triclinic VMoF8 (P-1) by r2SCAN+U+rVV10 => formation enthalpy -2.81 eV/atom
trigonal Fe2Pd3CuAl6 (P-3m1) by r²SCAN => formation enthalpy -0.55 eV/atom
orthorhombic ScPS4 (scandium thiophosphate) (Cmc2_1) by r²SCAN => formation enthalpy -1.07 eV/atom
lenaite (silver iron sulfide) by r²SCAN => formation enthalpy -0.44 eV/atom
Mn3AlAs3 (P42/mnm) by r2SCAN+rVV10 => formation enthalpy -0.28 eV/atom
Ti2VNi9 (P-6m2) by r²SCAN => formation enthalpy -0.37 eV/atom
Cu3WSe5 (C2) by r2SCAN+rVV10 => formation enthalpy -0.24 eV/atom
trigonal Ni2HfZrS6 (P3m1) by r2SCAN+rVV10 => formation enthalpy -1.22 eV/atom